DFT results

* P63mc phase of ZnO incorporating 2.6×10²¹ Bi atoms per cm³ in place of 6.25% of its Zn atoms, periodic array of neutral dopants, at the undoped r2SCAN lattice, no spin-orbit coupling: r²SCAN (remark: the same calculation in HSE06 missed its lab check; the mass is rough, as the band is strongly mixed) electron optical effective mass 0.736 m0, unscreened plasma energy ħω_p 2.23 eV
* one C atom on a free-standing trigonal-prismatic (1H) MoS2 monolayer with one missing S in each face at the closest possible spacing: rev-vdW-DF2 on r²SCAN+rVV10 geometries (remark: r2SCAN+rVV10 missed the one such barrier measured; partly strain, at r2SCAN+rVV10's lattice constant) transition-state energy for permeation relative to the free atom -7.52 eV